TeS (space group #194) by GGA-PBEsol => D_calc 6.028 g/cm^3, ⟨dNN⟩ 2.876 Å, lattice constant a 3.544 Å, lattice parameter c 8.086 Å, d_min(Te–any atom) 2.876 Å
ordered PbHgS1.5Te0.5 (space group #38) by HSE => D_calc 6.891 g/cm^3, ⟨dNN⟩ 2.682 Å, lattice constant a 4.296 Å, b 10.11 Å, lattice parameter c 11.54 Å, average Hg-site bond length (4 nearest neighbors) 2.760 Å